Q: What does r²SCAN give for a Sb-on-Ga antisite in zinc blende GaSb (charge state 0) (remark: such values missed their lab check, which had only other elements; one k-point can split like atoms by about 0.3 eV)?
A: The initial-state Sb 3d binding-energy shift from the perfect crystal (mean over 3 atoms 5.1 Å from the defect's centre) is 0.07 eV.